In4Ni4Bi3Sb [P-43m] / LDA (remark: doubtful: it includes the strain energy of another functional's geometry) / mixing energy relative to InNiSb and InNiBi in the F-43m structure -0.428 meV/atom